Simulation summary

CoPdAg2F6 (space group P-1, No. 2), (110) facet, 12.8 Å thick film | DFT (PBEsol) | work function φ: 6.35 eV
ZnPd2CoSc4 (space group R-3m, No. 166), (10-10) facet, 6.6 Å thick film | HSE06 hybrid DFT | work function φ: 3.34 eV
AlCu3Co (space group I4mm, No. 107), (110) facet, 5.6 Å thick film | DFT-LDA | work function φ: 4.85 eV
Au2Nb3 (space group I4/mmm, No. 139), (110) facet, 7.2 Å thick film | r2SCAN meta-GGA | work function φ: 4.61 eV
CuPt2Mo (space group P4/mmm, No. 123), (110) facet, 7.8 Å thick film | r2SCAN meta-GGA | work function φ: 4.94 eV
Zr5In3 (space group Fmmm), (110) surface, 10.2 Å film | r2SCAN meta-GGA | work function φ: 4.15 eV
ZnLaCa (space group I4mm, No. 107), (110) facet, 10.2 Å thick film | r2SCAN meta-GGA | work function φ: 2.87 eV
SnCuPd4 (space group C2/m, No. 12), (010) facet, 12.9 Å thick film | DFT (PBEsol) | work function φ: 4.65 eV
Co2N (dicobalt nitride) (space group P-31m, No. 162), (11-20) facet, 4.6 Å thick film | DFT (PBEsol) | work function φ: 4.51 eV
Ti2TaFe (space group P4/mmm), (110) surface, 8.4 Å film | r2SCAN+rVV10 | work function φ: 4.44 eV
SnInCu (space group P4_2/mmc, No. 131), (101) facet, 10.9 Å thick film | vdW-DF-cx | work function φ: 4.08 eV
NiRhLaP2 (space group P4/nmm, No. 129), (100) facet, 8.1 Å thick film | DFT (PBEsol) | work function φ: 4.02 eV
Al3Co2Nb (space group P4/mmm, No. 123), (110) facet, 8.0 Å thick film | DFT-LDA | work function φ: 4.76 eV
Al3Dy (space group Pm-3m, No. 221), (111) facet, 4.9 Å thick film | DFT (PBEsol) | work function φ: 3.40 eV
WNb2HfN4 (space group P-6m2, No. 187), (11-20) facet, 7.4 Å thick film | r2SCAN+SOC | work function φ: 4.00 eV
Bi2GaZr3Hf3 (space group P-62m, No. 189), (10-10) facet, 6.6 Å thick film | DFT (PBEsol) | work function φ: 3.80 eV